First-principles data

Au4CaGa3Sr2 in P-4m2, #115 by r²SCAN → σ_abs/V for a small spherical nanoparticle in water at λ = 400–700 nm 24 μm²/μm³, σ_abs/V for a small spherical nanoparticle in water at λ = 700–1350 nm 5.5 μm²/μm³
LaPdSb in P63/mmc, #194 by r²SCAN+rVV10 → wavelength at the reflectance minimum 500 nm, dip reflectivity R_dip 37 %
Cl2F3Pu2 in C2/m, #12 by r²SCAN shifted to the HSE06 gap → long-wavelength limit of the optical refractive index n_∞ 2.12, ε_inf 4.48, long-wavelength refractive-index anisotropy 0.592, birefringence (λ = 589 nm) 0.359, photon energy at which the direct absorption coefficient reaches 1 μm⁻¹ 1.69 eV, computed excess of the optical onset over the energy gap 0.06 eV
C13H17Cl2N5O2Pt in P-1, #2 by r²SCAN+rVV10 → minimum H–Cl interatomic distance 2.05 angstrom, minimum Pt–Cl interatomic distance 2.30 angstrom
B4Cl5La4 in C2/m, #12 by r²SCAN → C46 -4.4 GPa
Br2H6N2Pb in C2/m, #12 by r²SCAN+rVV10 → dE_g/dP 91.7 meV/GPa, computed hydrostatic deformation potential of the gap (dE_g/dlnV) -0.81 eV, computed slope of the minimum direct gap vs. ln(V/V_0) 0.79 eV, bulk modulus under hydrostatic loading 8.8 GPa
AlCa2Zn2 in Immm, #71 by r²SCAN → (ρλ)_max (worst transport axis) 20.7 ×10⁻¹⁶ Ω m²
CeNa4Sc3Se8 in R-3m, #166 by r²SCAN → average QTAIM charge of Na 0.86 e, average QTAIM charge of Ce 1.78 e, average QTAIM charge of Sc 1.83 e, average QTAIM charge of Se -1.34 e